DFT results

optB88-vdW predicts that trigonal InAlNSb (space group P3m1) has a volume per atom of 22.5 A^3/atom.
PBE+D3 gives Se substituting for N in wurtzite AlN (space group P63mc) (under +0.75% of biaxial strain in the (0001) plane, 1 in 18) (remark: doubtful: it includes the strain energy of another functional's geometry) a substitutional energy of 5.60 eV.
MACE-MPA-0 (machine-learned potential) predicts that B1 lead telluride has a longitudinal wave velocity of the polycrystalline aggregate of 2.891 km s⁻¹, a transverse sound velocity v$_{t}$ of the polycrystalline aggregate of 1.610 km s⁻¹ and a Debye temperature (elastic) of 162.6 K. As measured, it has a longitudinal speed of sound of 2900 m/s (NaCl type), a transverse speed of sound of 1610 m/s (rock-salt, ultrasonic) and a Debye temperature of 135.9 K (diffraction, average of cation and anion sublattice values from atomic displacements, laboratory powder XRD).
GGA-PBEsol gives the (1 1 0) orthorhombic FeNi$_{2}$Zn surface (space group Pmmm) (film thickness 6.1 Å) a work function Φ of 4.94 eV.
GGA-PBEsol gives the (11$\bar{2}$0) trigonal IrCoNiSi$_{6}$ surface (space group P3m1) (film thickness 7.7 Å) an average distance from each atom to its closest neighbor of 2.301 Å, a geometric slab thickness excluding atomic radii of 6.372 Å and a closest atom–atom distance of 2.237 Å.
GGA-PBE gives the (10$\bar{1}$0) trigonal Sc$_{2}$GaN$_{3}$ surface (space group P$\bar{3}$m1) (film thickness 10.9 Å) a surface energy γ of 2.56 J m⁻².
r²SCAN predicts that a two-dimensional (2D) nanosheet of monoclinic Hf$_{2}$Zr$_{3}$S$_{10}$ (space group C2/m) (1L) (remark: doubtful: differences from other cells or methods may come from unequal k-meshes, smearings or other settings) has a hole eff. mass (directional harmonic avg.) of 0.275 m_0.
MACE-MPA-0 (machine-learned potential) gives Se on the N site (Se$_{\mathrm{N}}$) in alpha-lithium nitride (+1% (0001) epitaxial strain, dopant fraction 1/8) a substitutional energy of -0.91 eV.
HSE predicts that an atomically thin sheet of ordered NbTe0.5S0.5Se has a theoretical band gap of 0.00 eV.
GGA-PBEsol predicts that the neutral Li vacancy (V$_{\mathrm{Li}}$) in tetragonal LiZn (space group P4/mmm) (supercell size: 32 atoms) has an avg. 1NN radial relaxation around the defect (+ outward, − inward) of -0.218 Å and a largest displacement of a host atom of 0.218 Å.
LDA gives NbSTe (space group R3m) a mean density of states in a window of roughly ±0.2 eV centred on E$_{F}$ of 1.054 states/eV per atom and an average Fermi velocity of 2.093 10⁵ m/s.
PET-OMat-S (machine-learned potential) predicts that monoclinic Zn$_{2}$Cd$_{3}$SSe$_{2}$Te$_{2}$ (space group Cm) has a volume per atom of 28.7 A^3/atom.
GGA-PBE predicts that orthorhombic ScNbSiGe (space group Pmc2$_{1}$) has a mean density of states in a window of roughly ±0.2 eV centred on E$_{F}$ of 0.256 states/eV per atom.
GGA-PBE gives the (11$\bar{2}$0) hexagonal PbHCl surface (space group P6$_{3}$/mmc) (film thickness 5.9 Å) an E$_{vac}$ − E$_{CBM}$ of 3.48 eV.
PET-OMat-S (machine-learned potential) predicts that the (010) surface of WMoGe2Si2 (space group Cm) (8.2 Å film) has a surface energy γ of 2.12 J m⁻².
HSE predicts that monoclinic TaPO$_{5}$ (space group C2/m) has a theoretical band gap of 5.69 eV.
revPBE predicts that the (1 1 0) cubic tungsten surface (space group Im$\bar{3}$m) (film thickness 11.3 Å) has a theoretical band gap of 0.00 eV. As measured, bulk W (Im-3m) has a band gap of 0 eV (a metal, no gap).
MACE-MPA-0 (machine-learned potential) predicts that cubic AlIn$_{3}$N$_{4}$ (space group P$\bar{4}$3m) has a transverse sound velocity v$_{t}$ of the polycrystalline aggregate of 3.088 km s⁻¹ and a Debye temperature (elastic) of 421.6 K.
WC predicts that In2AlGaO6 (space group R3) (remark: doubtful: it includes the strain energy of another functional's geometry) has an excess enthalpy over a mechanical mixture of R3c InGaO$_{3}$ and R3c InAlO$_{3}$ of 4.647 meV atom⁻¹.
LDA predicts that the (001) surface of Fe (space group Fm-3m) (8.5 Å film) (remark: doubtful) has a mean density of states in a window of roughly ±0.2 eV centred on E$_{F}$ of 2.177 states/eV per atom.
GGA-PBEsol gives the (010) surface of Fe3Co (space group Cmmm) (7.9 Å film) a largest local magnetic moment (spin contribution) of 2.727 μ_B.
r²SCAN predicts that the (0 0 1) orthorhombic LiCu$_{2}$F$_{5}$ surface (space group Cmcm) (film thickness 4.9 Å) has an E$_{vac}$ − E$_{VBM}$ of 7.84 eV.
GGA-PBE gives tetragonal FePtNi$_{6}$ (space group P4/mmm) an a-axis length of 3.607 Å and a c-axis lattice parameter of 7.178 Å.
HSE06@PBE predicts that the (010) surface of MgZn3O4 (space group Cm) (4.9 Å film) has an E$_{vac}$ − E$_{VBM}$ of 7.28 eV.